{"compound": "La4Ga2Al", "space_group": "R-3m, rhombohedral", "system": "Tl_Ga center, 1/8 substitution", "method": "LDA", "density of states within about 0.4 eV of the Fermi energy [states/eV per atom]": 1.000}
{"compound": "Rb2RuCl5Br(100)", "space_group": "I4mm, tetragonal", "system": "film thickness 7.0 Å", "method": "PBEsol", "net magnetic moment μ [Bohr magnetons per atom]": 0.22}
{"compound": "Y5AgIn4(110)", "space_group": "P4/mmm, tetragonal", "system": "film thickness 10.0 Å", "method": "HSE06", "density of states within about 0.2 eV of the Fermi energy [states/eV per atom]": 0.557}
{"compound": "ScBi2SbTe6", "space_group": "Pm", "system": "sheet, 1 layer", "method": "HISS", "remark": "doubtful", "VBM depth below vacuum [eV]": 5.80}
{"compound": "L12 Fe3Ga", "method": "LDA (VWN)", "net magnetic moment μ [Bohr magnetons per atom]": 1.71}
{"compound": "Ba2SrCaSeS3", "space_group": "Pm, monoclinic", "method": "r²SCAN", "directional harmonic mean hole mass ⟨1/mh*⟩⁻¹ [m₀]": 0.630, "excess enthalpy over a mechanical mixture of P2/m Ba2SrCaSe4 and P2/m Ba2SrCaS4 [meV atom⁻¹]": 3.438}
{"compound": "Ta4Ru", "space_group": "I4/m", "system": "(110) surface, 15.3 Å film", "method": "PBEsol", "workfunction [eV]": 4.09}
{"compound": "CuIrS2", "space_group": "C2/m", "method": "PBEsol", "remark": "without LO-TO splitting", "highest optical phonon frequency at Γ [1/cm]": 425}
{"compound": "MgScZr2C", "space_group": "P4/mmm, tetragonal", "method": "PBEsol", "density of states within about 0.4 eV of the Fermi energy [states/eV per atom]": 0.730}
{"compound": "NbV5W4", "space_group": "P4/mmm", "system": "(110) surface, 8.6 Å film", "method": "MACE-MPA-0 (machine-learned potential)", "surface energy per unit area [J/m²]": 2.74}
{"compound": "CoNi3Cu2(0001)", "space_group": "P-3m1, trigonal", "system": "film thickness 6.1 Å", "method": "HSE06", "calculated band-gap energy [eV]": 0.00}
{"compound": "Mg2Ga2S2Se3", "space_group": "P-3m1, trigonal", "system": "atomically thin sheet, 2-layer-thick film", "method": "r2SCAN+rVV10", "E_vac − E_CBM [eV]": 3.91}